DFT results

HfTiMoPd intermetallic (P4mm), +3.6% biaxial strain in the (001) plane, other dimensions held by PET-OMat-S (machine-learned potential) => E<sub>strained</sub> − E<sub>unstrained</sub> 44.78 meV per atom, average of the two in-plane principal stresses (tension taken as positive) 10.76 GPa